Computed values

AsS4Tl3 (I-43m) was studied in PBE, where its formation enthalpy equals -0.26 eV atom⁻¹.
Cl2InTl (R-3m) was studied in r2SCAN+rVV10, where its calculated smallest direct band-gap energy Eg,dir equals 1.86 eV.
Within r2SCAN, RbCuHgF6 (F-43m) is found to have a μ_0M_s of 0.00 T.
F3Mn (R-3) (transition: Curie) was studied in r2SCAN linear response, where its spin stiffness D from linear-response theory equals 171 meV Å².
Within r2SCAN, B2Rh5Sc2Si (P4/mbm) is found to have a mean atomic volume of 12.9 A^3/atom.
As2Ge3Sb2Te3 (P1) was studied in vdW-DF3-opt2, where its magnetic moment per atom equals 0.00 μB per atom.
Within r2SCAN+U, CoCuF6 (Imma) is found to have a mean atomic volume of 15.8 A^3/atom.
CoCuF6Li (Pc) was studied in r2SCAN+U, where its formation enthalpy equals -2.29 eV atom⁻¹.
ClMnS (Pmmn) was studied in PBE, where its magnetic moment per atom equals 0.00 μB per atom.
Co8Ge3Mn5 (Pm-3m) was studied in r2SCAN, where its magnetic moment per atom equals 1.44 μB per atom.
Within r2SCAN, AsPtRh (Pnma) is found to have a formation enthalpy of -0.32 eV atom⁻¹.
Cs2I6Mn (Fm-3m) was studied in PBE, where its calculated smallest direct band-gap energy Eg,dir equals 0.39 eV.
Within r2SCAN, I7Nb6O12 (C2/m) is found to have a magnetic moment per atom of 0.00 μB per atom.
Within PBEsol, HfZrNi6 (P63/mmc) is found to have a mean atomic volume of 12.5 A^3/atom.
OPtTh (I4_1/amd) was studied in r2SCAN, where its formation enthalpy equals -2.54 eV atom⁻¹.
Within r2SCAN, AlF6Zr (P-1) is found to have a magnetic moment per atom of 0.12 μB per atom.